{"formula": "Sc3RuCoAlGa3", "sg": "P-6", "xc": "r²SCAN+rVV10", "calculated bandgap energy [eV]": 0.00}
{"formula": "VLuO4", "sg": "C2/c, No. 15", "case": "substitutional lanthanum impurity at the lutetium site, sublattice concentration 1/4", "xc": "HSE06", "remark": "doubtful: it includes the strain energy of another functional's geometry", "substitution energy [eV]": -0.08}
{"formula": "GaIn5N4As2", "sg": "Cm, No. 8", "case": "neutral lithium interstitial defect, simulation box of 24 atoms", "xc": "PBEsol", "remark": "doubtful: it relaxed to a cell whose proportions differ from the given one's by over 8%", "density of states within about 0.4 eV of the Fermi energy [states/eV per atom]": 0.106}
{"formula": "(110) Rh3Nb2Mg surface", "sg": "P4/mmm, No. 123", "case": "film thickness 4.1 Å", "xc": "HISS", "calculated bandgap energy [eV]": 0.00}
{"formula": "GaIn3P2As2", "sg": "Fmm2, No. 42", "xc": "r²SCANh+SOC", "calculated maximum gap around the Fermi energy [eV]": 1.077, "calculated electronic gap between occupied and empty levels [eV]": 1.077}
{"formula": "Ti4MgO8", "sg": "I-4m2, No. 119", "case": "neutral magnesium antisite on the titanium site, 26-site supercell, all Δμ = 0 relative to the elemental phases", "xc": "r²SCAN", "formation energy [eV]": 0.24}
{"formula": "IrNiO4", "sg": "P2/c", "case": "(001) surface, 7.5 Å film", "xc": "r²SCAN", "work function Φ [eV]": 6.15}
{"formula": "RhRb4O5", "sg": "I4, No. 79", "case": "substitutional fluorine impurity at the oxygen site (site 1 of 2), sublattice concentration 1/15", "xc": "HSE06", "calculated electronic gap between occupied and empty levels [eV]": 0.496, "cell spin magnetic moment [μB]": 8, "maximum atom-resolved spin moment [μB]": 1.327}